First-principles data

| Crystal | Symmetry | Functional | Energy of formation [eV/atom] |
|---|---|---|---|
| Na2MgNiF6 (sodium magnesium nickel fluoride) | P21/c | r2SCAN+U | -3.1 |
| La-Y-Pd-Ga compound LaYPd2Ga2 | P-3m1 | DFT (r2SCAN) | -0.9 |
| CaLa6Te8 (calcium lanthanum telluride) | Fm-3m | r2SCAN+rVV10 | -1.9 |
| Tm3InS6 (thulium indium sulfide) | Pnnm | DFT (r2SCAN) | -2.0 |
| BaNbO2N | P4/mmm | DFT (r2SCAN) | -2.5 |
| Ni3AsSe | Pmc21 | DFT (r2SCAN) | -0.2 |
| Y-Mn-Co compound Y2MnCo | Amm2 | DFT (r2SCAN) | 0.0 |
| SrYbPBr | R3m | r2SCAN+rVV10 | -1.8 |
| Y2PdPtSb2 | Pm | DFT (r2SCAN) | -1.3 |
| RbCu2BrCl2 | P21/m | r2SCAN+rVV10 | -1.1 |
| silicon nitride imide | Cmc21 | DFT (r2SCAN) | -1.1 |
| Sr2MgPt4Ge3 (strontium magnesium platinum germanide) | P-4m2 | DFT (r2SCAN) | -0.9 |
| K2InI3 (potassium indium iodide) | Immm | r2SCAN+rVV10 | -1.3 |
| CuMn2Se2S2 | F-43m | DFT (r2SCAN) | -0.7 |
| CaIr3Ga2 | P6/mmm | DFT (r2SCAN) | -0.6 |
| Ca2Rh12Si7 (calcium rhodium silicide) | P-3 | DFT (r2SCAN) | -0.9 |
| Cu2CdO3 (copper cadmium oxide) | Pmmn | r2SCAN+U | -0.9 |
| Ba2Ag8Se7 (barium silver selenide) | Pmn21 | DFT (r2SCAN) | -0.7 |
| CoHfF6 (cobalt hafnium fluoride) | R-3m | r2SCAN+U | -3.4 |
| CaAgSi (calcium silver silicide) | Imm2 | DFT (r2SCAN) | -0.4 |
| Mn-Pt-Cu compound MnPtCu14 | Amm2 | DFT (r2SCAN) | 0.0 |
| CsKCd2BiSb | P3m1 | r2SCAN+rVV10 | -0.5 |
| Sc-Ti-Ru-Rh compound ScTiRuRh | P4mm | DFT (r2SCAN) | -0.9 |
| Sc-Ir-Ga compound Sc2IrGa2 | P4/mbm | DFT (r2SCAN) | -0.8 |